DFT-HSE06 run on monoclinic Si3Sn2 (Cm) (remark: doubtful: the average over energy may be far from the value at the Fermi level itself, and can even change the other way) finished: N(E) within ~0.4 eV of EF = 0.028 states/eV per atom
rVV10 run on monoclinic Se4TiZr (P2/m) finished: N(E) within ~0.4 eV of EF = 0.304 states/eV per atom
DFT-r2SCAN run on hexagonal Hf2Ni3Pt3 (P63/mmc), neutral platinum on the hafnium site (site 2 of 2), 48 atoms per supercell finished: N(E) within ~0.4 eV of EF = 0.699 states/eV per atom
AM05 run on orthorhombic CuMgY (Pbcm), indium at the magnesium position, site fraction 1/8 finished: N(E) within ~0.4 eV of EF = 0.706 states/eV per atom
DFT-HSE06 run on triclinic CuLa8Sn2 (P-1), indium at the tin position, site fraction 1/6 finished: N(E) within ~0.4 eV of EF = 0.818 states/eV per atom
DFT-r2SCAN run on cubic CdO (Fm-3m), carbon at the oxygen position, site fraction 1/16 (remark: doubtful: the average over energy may be far from the value at the Fermi level itself, and can even change the other way) finished: N(E) within ~0.4 eV of EF = 0.251 states/eV per atom
rMS-RPBEl run on tetragonal CdMg2S3SeZn (P4/mmm) finished: N(E) within ~0.4 eV of EF = 0.074 states/eV per atom
mBEEF run on A15 Cr3Rh (Pm-3n), yttrium at the rhodium position, dopant: Y, 25% finished: N(E) within ~0.4 eV of EF = 1.075 states/eV per atom
r2SCAN+rVV10 run on monoclinic MoSe4Te4W3 (Pm), bromine at the tellurium position (site 3 of 4), dopant: Br, 25% finished: N(E) within ~0.4 eV of EF = 0.249 states/eV per atom
BEEF-vdW run on tetragonal CdSn3Te4 (P4/mmm), antimony at the tin position (site 1 of 2), site fraction 1/12 (remark: doubtful) finished: N(E) within ~0.4 eV of EF = 0.210 states/eV per atom
DFT (LDA) run on tetragonal BiSn5Y8 (I-4), neutral bismuth on the yttrium site (site 1 of 2), 28 atoms per supercell finished: N(E) within ~0.4 eV of EF = 0.541 states/eV per atom
DFT-PBEsol run on orthorhombic CGeSn2 (Pmc21) finished: N(E) within ~0.4 eV of EF = 0.126 states/eV per atom
DFT-r2SCAN run on Ca2InBiN (P4/mmm), neutral Ca-on-In antisite, 30-atom cell finished: N(E) within ~0.4 eV of EF = 0.155 states/eV per atom
AM05 run on monoclinic Al4CuNi2 (Cm) finished: N(E) within ~0.4 eV of EF = 0.420 states/eV per atom
DFT-r2SCAN run on rhombohedral Co8TaTi3 (R3m), neutral missing cobalt atom (site 1 of 4), 36 atoms per supercell (remark: doubtful) finished: N(E) within ~0.4 eV of EF = 1.173 states/eV per atom, spin polarisation near the Fermi level = -22.29 %, net spin magnetisation per cell = 23.82 μ_B, largest atomic spin magnetic moment = 1.594 μ_B
HSE12 run on hexagonal MgRh2 (P63/mmc) finished: N(E) within ~0.4 eV of EF = 0.429 states/eV per atom
DFT (LDA) run on cubic AsCu3S4 (P-43m), tin at the copper position, site fraction 1/12 finished: N(E) within ~0.4 eV of EF = 0.413 states/eV per atom
rMS-RPBEl run on L12 Ir3Ti (Pm-3m), niobium at the titanium position, site fraction 1/8 finished: N(E) within ~0.4 eV of EF = 0.659 states/eV per atom
SG4 run on monoclinic Au3Pd8 (C2/m) finished: N(E) within ~0.4 eV of EF = 1.482 states/eV per atom
DFT-r2SCAN run on Y2ZnAl (P4/mmm), neutral Y-on-Al antisite, 32-atom cell finished: N(E) within ~0.4 eV of EF = 0.754 states/eV per atom
WC run on tetragonal Al2LaSi2 (I4/mmm), neutral missing aluminum atom, 45 atoms per supercell finished: N(E) within ~0.4 eV of EF = 0.471 states/eV per atom
DFT-r2SCAN run on tetragonal Mg3Pd4Ta (P4/mmm), niobium at the tantalum position, site fraction 1/4 finished: N(E) within ~0.4 eV of EF = 0.404 states/eV per atom
DFT-HSE06 run on hexagonal Mn2W (P63/mmc), iron at the manganese position (site 1 of 2), site fraction 1/24 (remark: doubtful: the cells may differ in a second way, such as a distortion that only some of them made, so their differences needn't come from the stated change) finished: N(E) within ~0.4 eV of EF = 0.785 states/eV per atom
r2SCAN+rVV10 run on orthorhombic NbP4Ta3 (Pmm2) finished: N(E) within ~0.4 eV of EF = 0.163 states/eV per atom